Simulation summary

With r2SCAN, we obtain for monoclinic CaRh₃ (space group C2/m, monoclinic) an ε_2 at 0.5 eV excluding the intraband (Drude) term of 147, an ε_2 at 0.75 eV excluding the intraband (Drude) term of 74, an ε_2 at 1 eV excluding the intraband (Drude) term of 54, an ε_2 at 1.25 eV excluding the intraband (Drude) term of 46, an ε_2 at 1.5 eV excluding the intraband (Drude) term of 37 and an ε_2 at 2 eV excluding the intraband (Drude) term of 25.

With r2SCAN, we obtain for orthorhombic CaAl (space group Cmcm, orthorhombic) an ε_2 at 3 eV excluding the intraband (Drude) term of 6.3 and an ε_2 at 5 eV excluding the intraband (Drude) term of 5.2.

With r2SCAN, we obtain for orthorhombic SrPtSn₄ (space group Cmcm, orthorhombic) an ε_2 at 3 eV excluding the intraband (Drude) term of 12 and an ε_2 at 5 eV excluding the intraband (Drude) term of 6.3.

Calculations on hexagonal HfZrCTe (space group P6̄m2, hexagonal) with r2SCAN yield an ε_2 at 0.5 eV excluding the intraband (Drude) term of 41, an ε_2 at 0.75 eV excluding the intraband (Drude) term of 36, an ε_2 at 1 eV excluding the intraband (Drude) term of 29, an ε_2 at 1.25 eV excluding the intraband (Drude) term of 26, an ε_2 at 1.5 eV excluding the intraband (Drude) term of 21 and an ε_2 at 2 eV excluding the intraband (Drude) term of 13.

With r2SCAN, we obtain for orthorhombic Y₄AlGe₈ (space group Pmm2, orthorhombic) an ε_2 at 0.5 eV excluding the intraband (Drude) term of 124, an ε_2 at 0.75 eV excluding the intraband (Drude) term of 71, an ε_2 at 1 eV excluding the intraband (Drude) term of 42, an ε_2 at 1.25 eV excluding the intraband (Drude) term of 34, an ε_2 at 1.5 eV excluding the intraband (Drude) term of 28 and an ε_2 at 2 eV excluding the intraband (Drude) term of 21.

With r2SCAN, we obtain for hexagonal Y₃Mg₃RhIrCu (space group P6̄, hexagonal) an ε_2 at 3 eV excluding the intraband (Drude) term of 11 and an ε_2 at 5 eV excluding the intraband (Drude) term of 4.5.

With r2SCAN, we obtain for orthorhombic YPt₂In (space group Amm2, orthorhombic) an ε_2 at 3 eV excluding the intraband (Drude) term of 15 and an ε_2 at 5 eV excluding the intraband (Drude) term of 7.7.

With r2SCAN, we obtain for tetragonal Pd₅In₂Bi (space group I4/mmm, tetragonal) an ε_2 at 0.5 eV excluding the intraband (Drude) term of 75, an ε_2 at 0.75 eV excluding the intraband (Drude) term of 45, an ε_2 at 1 eV excluding the intraband (Drude) term of 34, an ε_2 at 1.25 eV excluding the intraband (Drude) term of 28, an ε_2 at 1.5 eV excluding the intraband (Drude) term of 21 and an ε_2 at 2 eV excluding the intraband (Drude) term of 13.

With r2SCAN, we obtain for hexagonal Ti (space group P6₃/mmc, hexagonal) an ε_2 at 3 eV excluding the intraband (Drude) term of 15 and an ε_2 at 5 eV excluding the intraband (Drude) term of 5.0.

With r2SCAN, we obtain for Y2Au6Zn (space group P-3m1) an ε_2 at 3 eV excluding the intraband (Drude) term of 4.0 and an ε_2 at 5 eV excluding the intraband (Drude) term of 8.2.

Calculations on tetragonal CaPdAuSi₂ (space group I4̄m2, tetragonal) with r2SCAN yield an ε_2 at 0.5 eV excluding the intraband (Drude) term of 44, an ε_2 at 0.75 eV excluding the intraband (Drude) term of 29, an ε_2 at 1 eV excluding the intraband (Drude) term of 22, an ε_2 at 1.25 eV excluding the intraband (Drude) term of 17, an ε_2 at 1.5 eV excluding the intraband (Drude) term of 16 and an ε_2 at 2 eV excluding the intraband (Drude) term of 11.

Calculations on cubic PdTi₂S₄ (space group Fd3̄m, cubic) with r2SCAN yield an ε_2 at 3 eV excluding the intraband (Drude) term of 5.5 and an ε_2 at 5 eV excluding the intraband (Drude) term of 5.3.